Calculated properties

compound; case; functional; remark; excess energy over the most stable geometry identified for the same slab [meV per cation]
a free-standing (101) film of 8 cation layers cut from polar orthorhombic (Pca21) ZrO2; polar axis c, with 4 H2O taken up on each face per 37 Å² cell; r²SCAN+rVV10; "not checked against measurements; includes the effect of the field from its faces' net charge; it may have no barrier to the lower form; only metastable"; 90